[CCSD(T)//ωB97X-D3(BJ)] dissociative ionization of gaseous C₂F₃Br to CFBr⁺ + CF₂ + 2e⁻ by electron impact, parent molecule: bromotrifluoroethylene: thermochemical threshold energy at 0 K = 13.37 eV
[ωB97M-V//ωB97X-D3(BJ)] WCl₂⁻ + F dissociation channel of electron attachment to an isolated WFCl₂ molecule (remark: not checked against measurements; a ground state's spin is unsure): thermochemical threshold energy at 0 K = 3.61 eV
[r²SCAN-D4//ωB97X-D3(BJ)] gas-phase electron-impact dissociative ionization Al(NH₃) + e⁻ → NH₃⁺ + Al + 2e⁻ (remark: not checked against measurements; a structure keeps a stray imaginary mode): thermochemical threshold energy at 0 K = 10.49 eV
[ωB97M-V//ωB97X-D3(BJ)] FeO⁻ + O dissociation channel of electron attachment to an isolated FeO₂ molecule (remark: not checked against measurements; unsure, as CCSD(T) disagrees; a ground state's spin is unsure; spin-contaminated): thermochemical threshold energy at 0 K = 2.03 eV
[CCSD(T)//ωB97X-D3(BJ)] dissociative ionization of gaseous SiF(OH) to SiF⁺ + OH + 2e⁻ by electron impact (remark: not checked against measurements): thermochemical threshold energy at 0 K = 12.87 eV
[B2GP-PLYP-D3(BJ)//ωB97X-D3(BJ)] gas-phase dissociative ionization e⁻ + In(allyl)Me → InMe + allyl⁺ + 2 e⁻ (remark: not checked against measurements): thermochemical threshold energy at 0 K = 8.49 eV
[PBE0-D3(BJ)//ωB97X-D3(BJ)] dissociative ionization of gas-phase IrO₂ by electron impact to give IrO⁺ + O + 2e⁻ (remark: not checked against measurements; includes a large, rough spin-orbit shift): thermochemical threshold energy at 0 K = 14.55 eV
[PBE0-D3(BJ)//ωB97X-D3(BJ)] gas-phase dissociative ionization e⁻ + SnMe(OMe) → Sn(OMe) + CH3⁺ + 2 e⁻ (remark: not checked against measurements): thermochemical threshold energy at 0 K = 12.41 eV
[r²SCAN-D4//ωB97X-D3(BJ)] gas-phase dissociative electron attachment e⁻ + GaMe2(NC4H8) → GaMe2 + NC4H8⁻, ligand: pyrrolidino (remark: not checked against measurements): thermochemical threshold energy at 0 K = 2.66 eV
[PBE0-D3(BJ)//ωB97X-D3(BJ)] dissociative electron ionisation of an isolated AlCl₂(NCO) molecule giving neutral AlCl(NCO), Cl⁺ and 2 outgoing electrons (remark: not checked against measurements): thermochemical threshold energy at 0 K = 17.86 eV
[PBE0-D3(BJ)//ωB97X-D3(BJ)] the gas-phase dissociative ionization e⁻ + Sc(vinyl)Cl2 → ScCl2 + C2H3⁺ + 2 e⁻ (remark: not checked against measurements): thermochemical threshold energy at 0 K = 12.22 eV
[B2GP-PLYP-D3(BJ)//ωB97X-D3(BJ)] electron-attachment-induced NH₃ loss from gas-phase CuCl(NH₃) giving CuCl⁻ (remark: not checked against measurements): thermochemical threshold energy at 0 K = 0.53 eV
[ωB97M-V//ωB97X-D3(BJ)] gas-phase ion-pair formation e⁻ + SnH(OMe)3 → Sn(OMe)3⁺ + H⁻ + e⁻ (remark: not checked against measurements): thermochemical threshold energy at 0 K = 9.86 eV
[PBE0-D3(BJ)//ωB97X-D3(BJ)] gas-phase dissociative ionization e⁻ + ZrCl3(NHMe) → ZrCl3 + NHMe⁺ (rearranged) + 2 e⁻ (remark: not checked against measurements): thermochemical threshold energy at 0 K = 10.03 eV
[CCSD(T)//ωB97X-D3(BJ)] dissociative electron ionisation of an isolated WO₂(NH₂)₂ molecule giving neutral WO(NH₂)₂, O⁺ and 2 outgoing electrons (remark: not checked against measurements): thermochemical threshold energy at 0 K = 20.65 eV
[B2GP-PLYP-D3(BJ)//ωB97X-D3(BJ)] gas-phase ion-pair formation e⁻ + SiH3(OPh) → SiH3⁺ + OPh⁻ + e⁻ (remark: not checked against measurements): thermochemical threshold energy at 0 K = 9.73 eV
[ωB97M-V//ωB97X-D3(BJ)] the gas-phase dissociative ionization e⁻ + GeCl(NH2)2 → Ge(NH2)2 + Cl⁺ + 2 e⁻ (remark: not checked against measurements): thermochemical threshold energy at 0 K = 14.96 eV
[B2GP-PLYP-D3(BJ)//ωB97X-D3(BJ)] PF₃⁻ formation from gaseous Ir(CO)(PF₃) by electron-induced ion-pair dissociation, leaving Ir(CO)⁺ (remark: not checked against measurements): thermochemical threshold energy at 0 K = 11.03 eV
[PBE0-D3(BJ)//ωB97X-D3(BJ)] dissociative (e,2e) ionization of gas-phase AlH₂(AsH₃) to AsH₃⁺ and neutral AlH₂ (remark: not checked against measurements): thermochemical threshold energy at 0 K = 10.22 eV
[r²SCAN-D4//ωB97X-D3(BJ)] gas-phase dissociative ionization e⁻ + InH2(NMe3) → InH(NMe3)⁺ + H + 2 e⁻ (remark: not checked against measurements): thermochemical threshold energy at 0 K = 8.34 eV
[PBE0-D3(BJ)//ωB97X-D3(BJ)] the gas-phase dissociative electron attachment e⁻ + CH2FCN → CH2FC⁻ (as loosely held pieces) + N, parent molecule: fluoroacetonitrile (remark: not checked against measurements): thermochemical threshold energy at 0 K = 4.50 eV
[r²SCAN-D4//ωB97X-D3(BJ)] gas-phase dissociative electron attachment e⁻ + StBu → (CH3)2CS + CH3⁻, parent molecule: tert-butanethiyl radical (remark: not checked against measurements): thermochemical threshold energy at 0 K = 1.34 eV
[r²SCAN-D4//ωB97X-D3(BJ)] gas-phase dissociative ionization e⁻ + tBuCOOH → tBu⁺ + HOCO + 2 e⁻, parent molecule: pivalic acid: thermochemical threshold energy at 0 K = 10.24 eV
[r²SCAN-D4//ωB97X-D3(BJ)] the gas-phase dissociative ionization e⁻ + SnCl3(OH) → SnCl2(OH)⁺ + Cl + 2 e⁻ (remark: not checked against measurements): thermochemical threshold energy at 0 K = 12.09 eV
[ωB97M-V//ωB97X-D3(BJ)] gas-phase dissociative electron attachment e⁻ + SiEt(OMe)2 → SiEt(OMe)⁻ + OCH3 (remark: not checked against measurements): thermochemical threshold energy at 0 K = 3.09 eV
[r²SCAN-D4//ωB97X-D3(BJ)] gas-phase dissociative ionization e⁻ + CuF(dmap) → Cu(dmap)⁺ + F + 2 e⁻, dmap: 1-dimethylamino-2-propoxo (remark: not checked against measurements): thermochemical threshold energy at 0 K = 11.53 eV
[ωB97M-V//ωB97X-D3(BJ)] ion-pair production in the gas phase (e + GeHF₃ → GeF₃⁺ + H⁻ + e) (remark: not checked against measurements): thermochemical threshold energy at 0 K = 12.92 eV
[r²SCAN-D4//ωB97X-D3(BJ)] gas-phase dissociative electron attachment e⁻ + Hf(NMe2)2(OEt) → Hf(NMe2)2⁻ + OEt (remark: not checked against measurements; a structure keeps a stray imaginary mode): thermochemical threshold energy at 0 K = 4.87 eV
[PBE0-D3(BJ)//ωB97X-D3(BJ)] dissociative electron ionisation of an isolated HOCH₂CH₂OH molecule giving neutral HOCH₂CH₂O, H⁺ and 2 outgoing electrons, parent molecule: ethylene glycol: thermochemical threshold energy at 0 K = 17.86 eV
[PBE0-D3(BJ)//ωB97X-D3(BJ)] dissociative electron ionisation of an isolated Ni(O)H molecule giving neutral NiH, O⁺ and 2 outgoing electrons (remark: not checked against measurements; a ground state's spin is unsure): thermochemical threshold energy at 0 K = 16.82 eV
[r²SCAN-D4//ωB97X-D3(BJ)] gas-phase dissociative ionization e⁻ + AlH3(OMe2) → AlH2(OMe2)⁺ + H + 2 e⁻ (remark: not checked against measurements): thermochemical threshold energy at 0 K = 8.95 eV
[r²SCAN-D4//ωB97X-D3(BJ)] gas-phase ion-pair formation e⁻ + ZrMeCl3 → ZrCl3⁺ + CH3⁻ + e⁻ (remark: not checked against measurements): thermochemical threshold energy at 0 K = 10.75 eV